PBEsol gives Y2B3C [#44] a density of states N(E) averaged over approximately EF ± 0.4 eV of 0.230 states/eV per atom and a highest zone-center phonon frequency of the computed cell of 789.6 cm⁻¹.
SG4 gives Cs3TeH [#221] a heat of formation of -0.6 eV atom⁻¹.
PET-MAD-S 1.6 (machine-learned potential) predicts that TiAgIn [#216] has an atomic volume of 21 Å³/atom.
SCAN predicts that IrB [P-6m2] has a density of states N(E) averaged over approximately EF ± 0.2 eV of 0.359 states/eV per atom and an avg. Fermi velocity vF of 5.329 10⁵ m/s.